Compound & Space group & Case & Theory & Result \\
\hline
Ti2SnO6 & P-31m & O vacancy & the study of a defect in HSE06 (on r2SCAN's structures) & depth of the defect donor level from the conduction band edge (HSE06 hybrid functional) 0.69 eV; deepest defect level from the nearest band edge (HSE06) 0.69 eV \\
AlLiSi$_2$N$_4$ & I$\bar{4}$, No. 82 & vacant N site & the study of a defect in HSE06 (with r2SCAN's lattice and size correction) & depth of the defect donor level from the conduction band edge (HSE06 hybrid functional) 1.09 eV; defect acceptor ionization energy E$_A$ − E$_V$ calculated with HSE06 4.26 eV; HSE06-calculated depth of the deepest anion vacancy defect level, measured from the nearer of the VBM and CBM 1.09 eV \\